Computed values

Formula & Space group & Theory & Valley splitting energy at the top of the valence band with the r2SCAN meta-GGA [meV] \\
\hline
Cs$_2$HgSn & No. 5 & r2SCAN with spin-orbit coupling & 0.000 \\
thallium mercury tin telluride Tl₂HgSnTe₄ & #121 & r2SCAN with spin-orbit coupling & 0.000 \\
elpasolite Cs$_2$NaLuCl$_6$ & - & r2SCAN with spin-orbit coupling & 0.000 \\
ordered Cd$_{0.5}$Zn$_{0.5}$BeTe$_2$ & No. 121 & r2SCAN with spin-orbit coupling & 0.000 \\
ordered Cs$_{0.75}$Li$_{0.25}$Pb & No. 160 & r2SCAN with spin-orbit coupling & 246 \\
ordered K$_{0.5}$Na$_{0.5}$Cl & No. 166 & r2SCAN with spin-orbit coupling & 0.000 \\
Na$_2$Sn$_3$Br$_8$ & No. 12 & r2SCAN with spin-orbit coupling & 0.000 \\
RaPbBr$_4$ & No. 166 & r2SCAN with spin-orbit coupling & 0.000 \\
LiAuI$_2$ & No. 154 & r2SCAN with spin-orbit coupling & 3 \\
Tl$_2$HgTiSe$_4$ & No. 121 & r2SCAN with spin-orbit coupling & 0.000 \\
CsAsS$_2$ & No. 9 & r2SCAN with spin-orbit coupling & 10 \\
TlNbOBr$_4$ & No. 75 & r2SCAN with spin-orbit coupling & 33 \\